DFT results

formula	system	theory	remark	result
the reaction N2H4* → NH2NH* + H* on Mo(110) precovered with 10.7 F per nm²	1.12 nm² cell	harmonic transition-state theory on optB88-vdW//rev-vdW-DF2	the same calculation in rev-vdW-DF2 missed its lab check on clean surfaces' barriers; the layer has a lower arrangement that the search missed; the layer rearranges into a higher form than its reference, and a lower one may exist; any barrier to entering the layer is left out	base-10 logarithm of the reaction probability per incident gas molecule at 300 °C, if not blocked by the layer 0.0
dissociation step O2(a) → 2 O(a) over Ru(0001) with a Cp ligand density of 1.9 nm⁻²	1.59 nm² cell	harmonic transition-state theory on r²SCAN+rVV10//rev-vdW-DF2	the same calculation in rev-vdW-DF2 missed its lab check on clean surfaces' barriers; any barrier to entering the layer is left out; the saddle is mainly another motion than the bond's breaking	base-10 logarithm of the reaction probability per incident gas molecule at 300 °C, if not blocked by the layer 0.0
reaction Rh(C2H4)2(Cp)* → Rh(C2H4)(Cp)* + C2H4* on Rh(111) precovered with 3.8 NH per nm²	1.57 nm² cell	harmonic transition-state theory on optB88-vdW//rev-vdW-DF2	the same calculation in rev-vdW-DF2 missed its lab check on clean surfaces' barriers; any barrier to entering the layer is left out; only an estimate, as no saddle converged; may be too fast, as any rise to the separated fragments isn't counted	base-10 logarithm of the reaction probability per incident gas molecule at 300 °C, if not blocked by the layer -3.2
the reaction CH3CH2OH* → CH3CH2O* + H* on Ir(111) precovered with 11.6 F per nm²	1.03 nm² cell	harmonic transition-state theory on rev-vdW-DF2	this method missed its lab check on clean surfaces' barriers; any barrier to entering the layer is left out	base-10 logarithm of the reaction probability per incident gas molecule at 300 °C, if not blocked by the layer 0.0
reaction Cu(hfac)2* → Cu(CF3C(O)CC(CF3)O)(hfac)* + H* on Al-terminated θ-CuAl2(001) precovered with 15.9 Al per nm²	1.83 nm² cell, hfac: hexafluoroacetylacetonate	harmonic transition-state theory on optB88-vdW//rev-vdW-DF2	the same calculation in rev-vdW-DF2 missed its lab check on clean surfaces' barriers; only an estimate, as no saddle converged; may be too fast, as any rise to the separated fragments isn't counted	log10 of the reactive sticking coefficient at 300 °C 0.0